First-principles data

Crystal; Case; Theory; Remark; Thermochemical reaction threshold ΔE(0 K) [eV]
gas-phase dissociative ionization e⁻ + BHMe → BH⁺ + CH3 + 2 e⁻; -; CCSD(T)//ωB97X-D3(BJ); not checked against measurements; 13.21
the gas-phase dissociative ionization e⁻ + SnCl3(acac) → SnCl2(acac) + Cl⁺ + 2 e⁻; acac: acetylacetonato; B2GP-PLYP-D3(BJ)//ωB97X-D3(BJ); not checked against measurements; 16.33
electron-induced loss of a singly charged oxygen cation from gas-phase BiOCl leaving neutral BiCl and 2 free electrons; -; CCSD(T)//ωB97X-D3(BJ); not checked against measurements; 17.01
H-loss channel forming CF3CHCF3⁻ in DEA to gaseous CF3CH2CF3; parent molecule: 1,1,1,3,3,3-hexafluoropropane; ωB97M-V//ωB97X-D3(BJ); not checked against measurements; 1.84
electron-impact cracking of PH2Br gas to PH2⁺ + Br + 2e⁻; -; PBE0-D3(BJ)//ωB97X-D3(BJ); not checked against measurements; 12.73
the gas-phase dissociative ionization e⁻ + ZrCl4(CO) → ZrCl4⁺ + CO + 2 e⁻; -; PBE0-D3(BJ)//ωB97X-D3(BJ); not checked against measurements; 11.39
gas-phase dissociative electron attachment e⁻ + GeEt3Cl → GeEt3 + Cl⁻; -; r2SCAN-D4//ωB97X-D3(BJ); not checked against measurements; 0.89
gas-phase ion-pair formation e⁻ + Rh(C5Me5)(C2H4) → Rh(C5Me5)⁻ + C2H4⁺ + e⁻; -; B2GP-PLYP-D3(BJ)//ωB97X-D3(BJ); not checked against measurements; 12.13